{"formula": "Mg₃CdTe₄", "sg": "P4̄3m, No. 215", "case": "N(Te) center, atomically ordered alloy, growth limit most favourable to defect formation, nitrogen and tellurium chemical potentials of -1.03 and -1.03 eV, respectively, measured from the elements", "xc": "r2SCAN+rVV10 with HSE06 band edges", "remark": "the defect may not keep this charge in a larger cell; not checked against measurements", "formation energy at the VBM for charge state -2 [eV]": 7.00}
{"formula": "alpha-Bi₂Te₃", "case": "N(Te) center, 6c site with 3 Bi and 2 Te contacts averaging 3.36 Å, at the point in the growth window where the defect forms most readily, element-referenced μ(N) = -1.03 eV and μ(Te) = -0.45 eV", "xc": "r2SCAN+rVV10 with HSE06 band edges", "remark": "not checked against measurements", "formation energy at the VBM for charge state +1 [eV]": 4.03, "formation energy at the VBM for charge state -1 [eV]": 3.67, "midgap formation energy [eV]": 3.24}
{"formula": "Ga7AlAs8", "sg": "F-43m", "case": "Be on Ga's site, an ordered alloy, on the 4a site with 4 As neighbours at a mean 2.46 Å, in the growth that favours it most, with chemical potentials relative to the elements of -0.1 eV for Be and -0.6 eV for Ga", "xc": "r2SCAN with HSE06 band edges + a hydrogenic model with r2SCAN's band mass", "remark": "not checked against measurements", "formation energy at the VBM for charge state 0 [eV]": 0.52}
{"formula": "MgZnSe₂", "sg": "P4̄m2, No. 115", "case": "vanadium substituting for Mg, atomically ordered alloy, growth limit most favourable to defect formation, vanadium and magnesium chemical potentials of -1.16 and -1.95 eV, respectively, measured from the elements", "xc": "r2SCAN+rVV10 with HSE06 band edges", "remark": "the defect may not keep this charge in a larger cell; an unsure finite-size correction; not checked against measurements", "formation energy at the VBM for charge state +3 [eV]": -0.34}
{"formula": "cubic perovskite SrTiO₃", "case": "vanadium substituting for Sr, optimal growth conditions for doping, V at -0.08 eV and Sr at -2.35 eV on a chemical-potential scale where the pure elements are 0", "xc": "r2SCAN with HSE06 band edges", "remark": "not checked against measurements", "formation energy at the VBM for charge state +3 [eV]": -5.35, "formation energy at the VBM for charge state +2 [eV]": -3.59, "formation energy at the VBM for charge state +1 [eV]": -1.64, "formation energy at the VBM for charge state 0 [eV]": 1.19, "midgap formation energy [eV]": -0.36}
{"formula": "rhombohedral BaTiO₃", "case": "Coᵢ center, Δμ_i = 0 for all elements, relative to the elemental phases", "xc": "DFT-HSE06", "remark": "a lower state may be missing; an unsure finite-size correction; a hybrid suits this metal reservoir poorly; not checked against measurements", "formation energy at the VBM for charge state +5 [eV]": -5.33}
{"formula": "luzonite-type Ga₃AlAs₄", "case": "Ag(Al) center, atomically ordered alloy, growth limit most favourable to defect formation, silver and aluminum chemical potentials of 0 and -1.25 eV, respectively, measured from the elements", "xc": "r2SCAN with HSE06 band edges", "remark": "not checked against measurements", "formation energy at the VBM for charge state 0 [eV]": 1.79, "formation energy at the VBM for charge state -1 [eV]": 2.25, "formation energy at the VBM for charge state -2 [eV]": 3.08, "midgap formation energy [eV]": 1.41}
{"formula": "GaAlSb₂", "sg": "P4̄m2, No. 115", "case": "vanadium substituting for Al, atomically ordered alloy, growth limit most favourable to defect formation, vanadium and aluminum chemical potentials of -0.36 and -0.36 eV, respectively, measured from the elements", "xc": "r2SCAN+rVV10 with HSE06 band edges", "remark": "the defect may not keep this charge in a larger cell; not checked against measurements", "formation energy at the VBM for charge state -2 [eV]": 3.95}
{"formula": "Ga₃AlP₄", "sg": "P4̄3m, No. 215", "case": "Pdᵢ center, ordered phase of the alloy, optimal growth conditions for incorporation, Pd chemical potential -0.74 eV relative to its elemental reference", "xc": "r2SCAN with HSE06 band edges", "remark": "a lower state may be missing; not checked against measurements", "formation energy at the VBM for charge state 0 [eV]": 1.95, "midgap formation energy [eV]": 1.95}
{"formula": "GaAl₃P₄", "sg": "P4̄3m, No. 215", "case": "Mo(Ga) center, atomically ordered alloy, growth limit most favourable to defect formation, molybdenum and gallium chemical potentials of -0.47 and -0.1 eV, respectively, measured from the elements", "xc": "r2SCAN with HSE06 band edges", "remark": "not checked against measurements", "formation energy at the VBM for charge state +2 [eV]": 1.80, "formation energy at the VBM for charge state +1 [eV]": 1.64, "formation energy at the VBM for charge state 0 [eV]": 3.11, "formation energy at the VBM for charge state -1 [eV]": 5.21, "formation energy at the VBM for charge state -2 [eV]": 8.15, "midgap formation energy [eV]": 2.80}
{"formula": "zinc-blende CdS", "sg": "F-43m", "case": "Ir on Cd's site, in the growth that favours it most, with chemical potentials relative to the elements of 0 eV for Ir and -0.73 eV for Cd", "xc": "r2SCAN with HSE06 band edges", "remark": "not checked against measurements", "formation energy at the VBM for charge state +2 [eV]": 0.93, "formation energy at the VBM for charge state +1 [eV]": 1.55, "formation energy at the VBM for charge state 0 [eV]": 2.67, "formation energy at the VBM for charge state -1 [eV]": 5.07, "midgap formation energy [eV]": 2.60}
{"formula": "galena (PbS)", "case": "H(S) center, optimal growth conditions for doping, H at -0.71 eV and S at -1.34 eV on a chemical-potential scale where the pure elements are 0", "xc": "r2SCAN+rVV10 with HSE06 band edges", "remark": "not checked against measurements", "formation energy at the VBM for charge state +1 [eV]": 1.31, "midgap formation energy [eV]": 1.71}
{"formula": "sphalerite (ZnS)", "case": "Nᵢ center, dopant-favourable growth limit, μ_N − μ_N(elemental) = -1.03 eV", "xc": "r2SCAN with HSE06 band edges", "remark": "a lower state may be missing; not checked against measurements", "formation energy at the VBM for charge state +1 [eV]": 3.57, "formation energy at the VBM for charge state 0 [eV]": 4.77, "formation energy at the VBM for charge state -1 [eV]": 7.15, "formation energy at the VBM for charge state -2 [eV]": 11.02, "midgap formation energy [eV]": 4.77}
{"formula": "MgZn₇Se₈", "sg": "F4̄3m, No. 216", "case": "Bᵢ center, ordered structure, atoms exchanged with the bulk elements", "xc": "DFT-HSE06", "remark": "a lower state may be missing; the guest may have taken a host atom's site; not checked against measurements", "formation energy at the VBM for charge state +3 [eV]": 0.58}
{"formula": "cubic Sc₂O₃", "case": "Ptᵢ center, dopant-favourable growth limit, μ_Pt − μ_Pt(elemental) = 0 eV", "xc": "r2SCAN with HSE06 band edges", "remark": "a lower state may be missing; not checked against measurements", "formation energy at the VBM for charge state +2 [eV]": 0.34, "formation energy at the VBM for charge state +1 [eV]": 3.12, "formation energy at the VBM for charge state 0 [eV]": 5.45, "formation energy at the VBM for charge state -1 [eV]": 10.57, "midgap formation energy [eV]": 5.45}
{"formula": "hafnon (HfSiO₄)", "case": "Pb(Si) center, optimal growth conditions for doping, Pb at -1.45 eV and Si at -7.1 eV on a chemical-potential scale where the pure elements are 0", "xc": "r2SCAN with HSE06 band edges", "remark": "not converged with the cell's size; not checked against measurements", "formation energy at the VBM for charge state 0 [eV]": 3.91, "formation energy at the VBM for charge state -1 [eV]": 8.11, "formation energy at the VBM for charge state -2 [eV]": 12.38, "midgap formation energy [eV]": 3.91}
{"formula": "3R-MoS₂", "sg": "R3m, No. 160", "case": "Liᵢ center, dopant-favourable growth limit, μ_Li − μ_Li(elemental) = -1.65 eV", "xc": "r2SCAN+rVV10 with HSE06 band edges", "remark": "a lower state may be missing; not checked against measurements", "formation energy at the VBM for charge state +1 [eV]": -0.35, "midgap formation energy [eV]": 0.37}
{"formula": "InAl₃P₄", "sg": "P4̄3m, No. 215", "case": "C(Al) center, atomically ordered alloy, growth limit most favourable to defect formation, carbon and aluminum chemical potentials of 0 and -1.49 eV, respectively, measured from the elements", "xc": "r2SCAN with HSE06 band edges", "remark": "not checked against measurements", "formation energy at the VBM for charge state +1 [eV]": 2.65, "formation energy at the VBM for charge state 0 [eV]": 4.12, "formation energy at the VBM for charge state -1 [eV]": 5.95, "formation energy at the VBM for charge state -2 [eV]": 8.75, "midgap formation energy [eV]": 3.85}
{"formula": "As₂Se₃", "sg": "C2/m, No. 12", "case": "Sr(As) center, at the 4i position with 3 Se nearest neighbours, average bond length 2.47 Å, under the growth conditions giving the lowest formation energy, Δμ(Sr) = -4.83 eV, Δμ(As) = -0.31 eV vs. the elemental references", "xc": "r2SCAN+rVV10 with HSE06 band edges + a hydrogenic model with r2SCAN's band mass", "remark": "not checked against measurements", "formation energy at the VBM for charge state 0 [eV]": 1.13}
{"formula": "Si2CN4", "sg": "Aea2", "case": "Re on C's site, with chemical potentials relative to the elements of -0.14 eV for Re and 0 eV for C", "xc": "r2SCAN with HSE06 band edges", "remark": "the host itself is unstable; the chemical potentials are unsure; not converged with the cell's size; not checked against measurements", "formation energy at the VBM for charge state +2 [eV]": 1.02, "formation energy at the VBM for charge state +1 [eV]": 1.87, "formation energy at the VBM for charge state 0 [eV]": 4.10, "formation energy at the VBM for charge state -1 [eV]": 6.76, "formation energy at the VBM for charge state -2 [eV]": 11.19, "midgap formation energy [eV]": 3.87}
{"formula": "MgZnO₂", "sg": "Pmc2₁, No. 26", "case": "Ir(Zn) center, atomically ordered alloy, growth limit most favourable to defect formation, iridium and zinc chemical potentials of 0 and -1.86 eV, respectively, measured from the elements", "xc": "r2SCAN with HSE06 band edges", "remark": "the host itself is unstable; the chemical potentials are unsure; not checked against measurements", "formation energy at the VBM for charge state +2 [eV]": -0.71, "formation energy at the VBM for charge state +1 [eV]": 1.04, "formation energy at the VBM for charge state 0 [eV]": 3.84, "formation energy at the VBM for charge state -1 [eV]": 7.46, "midgap formation energy [eV]": 2.97}
{"formula": "Zn2SnO4", "sg": "P4122", "case": "Li on Zn's site, on the 4a site with 6 O neighbours at a mean 2.12 Å, in the growth that favours it most, with chemical potentials relative to the elements of -2.93 eV for Li and -2.18 eV for Zn", "xc": "r2SCAN with HSE06 band edges", "remark": "not checked against measurements", "formation energy at the VBM for charge state +1 [eV]": 1.61, "formation energy at the VBM for charge state -1 [eV]": 2.69, "midgap formation energy [eV]": 1.05}
{"formula": "ferroelectric LiNbO₃", "sg": "R3c, No. 161", "case": "Ni(Nb) center, optimal growth conditions for doping, Ni at -1.31 eV and Nb at -7.72 eV on a chemical-potential scale where the pure elements are 0", "xc": "r2SCAN with HSE06 band edges", "remark": "not checked against measurements", "formation energy at the VBM for charge state +2 [eV]": 0.71, "formation energy at the VBM for charge state +1 [eV]": 2.04, "formation energy at the VBM for charge state 0 [eV]": 3.70, "formation energy at the VBM for charge state -1 [eV]": 5.20, "formation energy at the VBM for charge state -2 [eV]": 7.45, "formation energy at the VBM for charge state -3 [eV]": 9.72}
{"formula": "MgAl2O4 spinel", "sg": "Fd-3m", "case": "Pb on Al's site, in the growth that favours it most, with chemical potentials relative to the elements of -1.39 eV for Pb and -6.77 eV for Al", "xc": "r2SCAN with HSE06 band edges", "remark": "not checked against measurements", "formation energy at the VBM for charge state +1 [eV]": -0.65, "formation energy at the VBM for charge state 0 [eV]": 3.32, "formation energy at the VBM for charge state -1 [eV]": 7.37, "formation energy at the VBM for charge state -2 [eV]": 14.60, "midgap formation energy [eV]": 2.94}